crystal	symmetry	case	functional	remark	result
amorphous In-Ga oxide (In:Ga = 3:1)	-	O atom (bonded to 4 In; 2.94 Å from the defect) at an O vacancy (charge +2; the missing O was bonded to 4 In; nearest metals In at 2.5 Å, In at 2.6 Å, In at 2.7 Å, In at 2.8 Å and Ga at 2.9 Å)	HSE06 on r2SCAN geometries	such values missed their lab check; a learned potential made the glass	C_Q(¹⁷O) 2.68 MHz
a-SiO₂-coated a-InGaZnO₄	-	Si atom (bonded to 4 O at 1.58 to 1.68 Å; 3.3 Å from the defect's centre; 0.3 Å into the amorphous SiO2 from the interface) at an O vacancy (charge +2; 3.2 Å into the amorphous SiO2 from the interface) in a stack	DFT-HSE06	one small model of the interface; includes a wider rearrangement of the stack; atoms move off their sites	IAO partial charge on Si in the ground state 1.73 e
amorphous In-Ga-O with In:Ga = 2:1	-	O atom (bonded to 2 In and 1 Ga; to 2 In and 2 Ga without the defect; 3.00 Å from the defect) at two interstitial H from a split H2 (charge 0; as one H on metal and a hydroxyl; the metals nearest to either H are In at 1.8 Å, Ga at 2.6 Å, In at 2.7 Å, In at 2.7 Å and In at 2.8 Å)	HSE06 on r2SCAN geometries	such values missed their lab check; a learned potential made the glass; the sign means little, as η is near 1	C_Q(¹⁷O) -4.17 MHz
wurtzite gallium nitride	-	As-vacancy pair (As_{N}–Vac_{N}), total spin moment of 0 μB in the +1 charge state and 1 μB in the 0 charge state, with a metastable structure in the +1 charge state	HISS	such values missed their lab check	reorganisation energy λ for q = +1, starting at the q = 0 equilibrium geometry 0.86 eV; dimensionless Huang–Rhys coupling constant S for the defect relaxing in charge state +1 from its charge 0 geometry 31; effective phonon frequency ħΩ for charge state +1 in the +1/0 configuration coordinate diagram 24 meV; reorganisation energy λ for q = 0, starting at the q = +1 equilibrium geometry 0.83 eV; dimensionless Huang–Rhys coupling constant S for the defect relaxing in charge state 0 from its charge +1 geometry 29; effective phonon frequency ħΩ for charge state 0 in the +1/0 configuration coordinate diagram 25 meV
amorphous indium gallium zinc oxide with an atomic ratio of In:Ga:Zn = 1:3:6	-	Ga atom (bonded to 4 O; 2.82 Å from the defect) at interstitial H (charge +1; as a hydroxyl; nearest metals Zn at 2.4 Å, Zn at 2.4 Å, Zn at 2.5 Å, In at 2.8 Å and Ga at 2.8 Å)	DFT-r2SCAN	not checked against measurements; a learned potential made the glass; includes a lasting rearrangement of the glass; without the cell's charged background, about 0.2 eV higher per unit of positive charge; with the core hole its sign may differ	initial-state Ga 1s core-level binding energy shift relative to the Ga average in the defect-free film -0.21 eV; initial-state ΔBE(Ga 1s) vs. the same atom without the defect 0.00 eV
amorphous In-Ga-O with In:Ga = 1:2	-	O atom (bonded to 1 In and 2 Ga; 3.50 Å from the defect) at interstitial H (charge +1; as a hydroxyl; nearest metals Ga at 2.5 Å, In at 2.9 Å, In at 2.9 Å, Ga at 3.0 Å and Ga at 3.2 Å)	LAK on r2SCAN geometries	such values missed their lab check; a learned potential made the glass; the structure isn't a minimum in HSE06	C_Q(¹⁷O) 4.52 MHz
gas-phase dissociation Y(OH)(OEt)2 → Y(OEt)2 + OH	-	-	B2GP-PLYP-D3(BJ)//ωB97X-D3(BJ)	not checked against measurements	energy required to break the bond at T = 0 K 5.21 eV
Ru(chd)(CO)3 adsorbed on Al-terminated RuAl(100) precovered with 22.3 Ru per nm²	-	1.61 nm² cell, chd: 1,3-cyclohexadiene	rev-vdW-DF2	this method missed its lab check on clean surfaces; the surface itself rearranges; the layer rearranges into a higher form than its reference, and a lower one may exist; an adsorbate's ring lies on the surface, and has nearly left its metal; it may split as it lands; the search may have missed a lower arrangement of the layer	adsorption energy, with more negative values meaning stronger binding -5.42 eV
HfSiO4	I41/amd	Fe on Hf's site, charge +1, spin 7/2, about C1 symmetry, nucleus: Hf with 8 O at 2.06 to 2.30 Å, 3.84 Å from the atom with the most spin	DFT-HSE06	hardly checked against measurements for such a metal; the isotropic part lacks core polarization	¹⁷⁷Hf A-tensor eigenvalue of smallest magnitude -2.27 MHz; ¹⁷⁷Hf principal hyperfine coupling constant (middle by magnitude) -2.49 MHz; ¹⁷⁷Hf A-tensor eigenvalue of largest magnitude -2.75 MHz
formation of AlCl₂* and Cl* from AlCl₃* on the Al/Sc-terminated Al₃Sc(111) slab at an initial coverage of 10.3 Sc* per nm²	-	in-plane cell area 1.16 nm²	harmonic transition-state theory on rev-vdW-DF2	this method missed its lab check on clean surfaces' barriers; the surface itself rearranges; the program warned about an electronic state; may be too fast, as any rise to the separated fragments isn't counted	log₁₀ of the surface reaction probability per collision from the gas phase at 300 °C 0.0
reaction of WH(O)₂Cl with H₂ to form WH₂(O)₂ and HCl in the gas phase	-	-	PBE0-D3(BJ)//ωB97X-D3(BJ)	the same calculation in ωB97M-V missed its lab check on activation energies; the saddle lies below the separated products	ΔH‡(298 K) relative to separated reactants on the singlet surface 120.6 kJ/mol
zinc blende ZnO with Li on 8.33% of the cation sites and Al on 8.33% of the cation sites	-	stress-free, one quasi-random Zn40Li4Al4O48 cell	DFT-PBEsol	not checked against measurements	unit-cell parameter a 4.513 Å
4H-silicon carbide	-	Ta at the Si position, 4H polytype, charge 0, spin 1/2, on the quasi-cubic site of Si, about C1 symmetry, nucleus: Si with 4 C at 1.87 to 1.90 Å, 3.21 Å from the atom with the most spin	PBEsol on HSE06 geometries	not fully relaxed; the isotropic part lacks core polarization	²⁹Si a_iso -53.9 MHz; anisotropic ²⁹Si hyperfine constant b (A∥ = a + 2b) -2.21 MHz
amorphous indium gallium zinc oxide with an atomic ratio of In:Ga:Zn = 10:1:1	-	O atom (of a hydroxyl; neighbours In at 2.16 Å (which has 6 O), In at 2.22 Å (5 O), In at 2.46 Å (6 O); H at 0.970 Å; 0.97 Å from the defect) at interstitial H (charge +1; as a hydroxyl; nearest metals In at 2.5 Å, In at 2.6 Å, In at 2.6 Å, In at 2.8 Å and In at 3.1 Å)	LAK with a full core hole on r2SCAN geometries	such values missed their lab check; a learned potential made the glass; includes a lasting rearrangement of the glass	O K-edge XAS onset shift vs. the same atom in the defect-free structure 1.79 eV; defect-induced shift of the same atom's O K-edge absorption centroid 0.76 eV
C	Fd-3m	S on C's site, net spin 0 μB at charge +2 and 1 μB at charge +1	DFT-r2SCAN	such energies were too low in their lab check	vertical emission energy for radiative capture of an electron by the defect in charge state +2 2.09 eV; vertical photoionisation energy for electron release from charge state +1 2.97 eV; classical (Franck-Condon) emission energy for radiative hole capture at charge +1 1.39 eV; E_opt (vertical), hole photoionization to the valence band from charge +2 2.27 eV
the gas-phase dissociative ionization e⁻ + Ni(OH)(dmamp) → Ni(OH)⁺ + dmamp + 2 e⁻	-	dmamp: 1-dimethylamino-2-methyl-2-propoxo	PBE0-D3(BJ)//ωB97X-D3(BJ)	not checked against measurements	thermochemical threshold at 0 K 12.63 eV
β-Si₃N₄(0001) (6.0 OH/nm², 6.0 NH/nm²) after Br substitution of 6.0 OH/nm²	-	surface area of 1.50 nm² per cell	r2SCAN+rVV10	the starting surface has a lower form	E_HOMO of the slab's top half (vs. vacuum level) -6.43 eV; CBM of the slab's upper half vs. vacuum -1.38 eV
the reaction W(CH3)(CH)* → W(CH3)* + CH* on W(110)	-	-	harmonic transition-state theory on RPBE//rev-vdW-DF2	-	log10 kf(200 °C) in s⁻¹ 7.9; log10 kf(300 °C) in s⁻¹ 9.1; log10 kf(400 °C) in s⁻¹ 9.9; log10 of the backward rate constant in site⁻¹ s⁻¹ at 300 °C and unit coverages 6.0
the reaction CH3CH2I* → CH3CHI* + H* on Ir(111) precovered with 7.8 Cl per nm²	-	1.03 nm² cell	rev-vdW-DF2	the barrier may be too high, as the path starts above the reactants' lowest state; the layer rearranges into a higher form than its reference, and a lower one may exist; the search may have missed a lower arrangement of the layer	TS C···H distance (bond cleavage) 1.48 Å; magnitude of the TS imaginary frequency with the slab atoms held fixed 734 cm-1; transition-state net Bader charge of the adsorbate 0.42 e; zero-point energy correction to the forward activation energy -0.15 eV
amorphous Ga-Zn-O with Ga:Zn = 5:1	-	O atom (bonded to 2 Ga and 1 Zn; to 3 Ga and 1 Zn without the defect; 3.80 Å from the defect) at an O vacancy holding two H (charge 0; as two H on metals; the missing O was bonded to 3 Ga; nearest metals Ga at 1.9 Å, Ga at 2.1 Å, Ga at 2.6 Å, Ga at 3.0 Å and Ga at 3.4 Å)	DFT-r2SCAN	such values missed their lab check; a learned potential made the glass	C_Q(¹⁷O) -2.80 MHz; EFG asymmetry parameter η 0.69
reaction of WCl₆ with HBr to form WBrCl₅ and HCl in the gas phase	-	-	ωB97M-V//ωB97X-D3(BJ)	-	quantum tunnelling correction factor at 100 °C from the Eckart model for the highest transition state 1.1; quantum tunnelling correction factor at 200 °C from the Eckart model for the highest transition state 1.1; quantum tunnelling correction factor at 300 °C from the Eckart model for the highest transition state 1; quantum tunnelling correction factor at 400 °C from the Eckart model for the highest transition state 1
zinc-blende gallium arsenide	-	Tc at the Ga position, N↑ − N↓ equivalent to 1 μB at q = +1 and 0 μB at q = 0	DD-r2SCAN	such values missed their lab check	vertical emission energy for radiative capture of an electron by the defect in charge state +1 1.08 eV; vertical photoionisation energy for electron release from charge state 0 1.22 eV; classical (Franck-Condon) emission energy for radiative hole capture at charge 0 0.12 eV; E_opt (vertical), hole photoionization to the valence band from charge +1 0.26 eV
alpha-Al2O3	R-3c	Zn on Al's site next to Zn on Al's site, charge 0, spin 1, about Ci symmetry, nucleus: O with 4 Al at 1.87 to 2.01 Å, 2.59 Å from the atom with the most spin, mean of 2 alike	r2SCAN on HSE06 geometries	HSE06, which gave the structure, may spread the hole too far	e²qQ/h for ¹⁷O 1.39 MHz; spin density integrated over the atom's Voronoi cell 0.064 electrons
ruthenium (0001) bearing a complete H adlayer in the fcc positions	-	C atom (in C10H31N5Ta, which has no bond to the surface; bonded to 3 H and N; one of 10 alike) of reacted Ta(NMe2)5 (turned into C10H31N5Ta (with H from the slab, with no bond to the surface)), areal coverage of 0.99 per square nanometer	RPBE ΔSCF on r2SCAN+rVV10 geometries	not checked against measurements; other products may be lower; the hole is probably overscreened in this small cell; a charge-transfer final state, so the main line may lie higher	C 1s binding energy plus the adsorbate-free surface's work function, minus the 1s binding energy of C bonded to 3 H and N in gas-phase Ta(NMe2)5 0.83 eV
amorphous indium gallium zinc oxide with an atomic ratio of In:Ga:Zn = 2:1:3	-	O atom (bonded to 1 In, 1 Ga and 1 Zn; 3.02 Å from the defect) at an O vacancy (charge 0; the missing O was bonded to 2 In and 2 Zn; nearest metals In at 1.3 Å, Zn at 2.1 Å, In at 2.4 Å, Zn at 3.1 Å and Zn at 3.1 Å)	DFT-r2SCAN	not checked against measurements; a learned potential made the glass; with the core hole its sign may differ	initial-state O 1s core-level binding energy shift relative to the O average in the defect-free film -0.13 eV; initial-state ΔBE(O 1s) vs. the same atom without the defect 0.20 eV
δ-phase ZnCl₂(100)	-	reaction Zn(Me2amd)2* → Zn vacancy + Zn(Me2amd)2(g) (Me2amd = N,N'-dimethylacetamidinate) at a top Zn atom (originally bonded to 4 Cl), surface area of 1.82 nm² per cell	HSE06-D3(BJ)//r2SCAN+rVV10	not checked against measurements; a state may be metastable	etch product desorption energy 2.69 eV
a regular Si-Si bond near the interface of SiO2 on Si0.75Ge0.25(001) strained to Si	-	1.6 Å into the Si0.75Ge0.25 from interface 1, total charge 0, reaction: Si-Si + H2S → Si-SH + H-Si	HISS	one path at one site in one model; an end point may not be fully relaxed; more than one step, with one saddle converged; not checked against measurements	transition-state energy relative to the isolated neutral site and gas-phase H₂S 3.21 eV
copper	Fm-3m, No. 225	lead impurity atom on the (111) facet, close-packed A step (square microfacet), unreconstructed vicinal (557) surface, terrace width 12.4 Å, one Pb per 7.6 Å of step length	DFT-PBEsol	the same calculation in r2SCAN+rVV10 missed its lab check; sensitive to the k-mesh	step binding energy (most stable step site vs. most stable terrace site, positive if the step is favored) 0.34 eV; step energy change Δβ per unit length (Pb moved from terrace to step) -44 meV/Å; log₁₀ of the step/terrace Boltzmann population ratio per site at 25 °C (lowest-energy site of each, dilute limit) 5.7; log₁₀ of the step/terrace Boltzmann population ratio per site at 200 °C (lowest-energy site of each, dilute limit) 3.6; log₁₀ of the step/terrace Boltzmann population ratio per site at 400 °C (lowest-energy site of each, dilute limit) 2.5
rutile tin dioxide	-	S at the O position, isotropic average, with 1e20 neutral defects per cm³	PBEsol (partly with r2SCAN force constants) + T-matrix and Boltzmann transport	the same calculation in r2SCAN missed its lab check	reduction in lattice thermal conductivity at room temperature 23 %; defect contribution to the thermal resistivity at room temperature 7.6 m K/kW
Al6Re	Cmcm	rearranged defect that replaces one Al with Cl	DFT-PBEsol	not checked against measurements	formation energy relative to that of off-center Cl on Al's site, at the 8f Al site -0.30 eV
wurtzite aluminum nitride	-	Ga-Ti pair (Ga_{Al}–Ti_{Al}), charge 0, spin 1/2, about C1 symmetry, nucleus: Al with 4 N at 1.87 to 1.89 Å, 3.19 Å from the atom with the most spin	PBEsol on HSE06 geometries	the isotropic part lacks core polarization	isotropic hyperfine parameter a for ²⁷Al 10.4 MHz; b(²⁷Al) = (A∥ − A_iso)/2 0.82 MHz
cubic yttrium oxide	Ia-3, No. 206	N-Si pair (N_{O}–Si_{Y}), charge +3, C1 symmetry, local vibrational mode: the 2nd highest of 5	HSE06 at r2SCAN's lattice	its lab check passed, but had no case like this	ω_harm 914 cm-1